First-principles data

BaK2O9Ta3 (P-3m1), niobium dopant on a tantalum site (site 2 of 2), 1 out of 6
functional: PBEsol
substitutional energy: 0.43 eV

calcite-type BO3Ti, neutral nitrogen interstitial, pure-element reservoirs, 40-atom supercell
functional: PBEsol
defect formation enthalpy ΔHf: 0.89 eV

CuGeHgNaS4 (C2)
functional: HSE06
volumetric mass density: 4.514 g/cm3
average nearest-neighbour interatomic distance: 2.343 Å
avg. distance from Na to its 4 NNs: 2.654 Å
avg. distance from Cu to its 4 NNs: 2.342 Å

AgCl6CsSn (11-20) surface (P312), 10.2-Å-thick slab
functional: HSEsol
theoretical band gap: 2.64 eV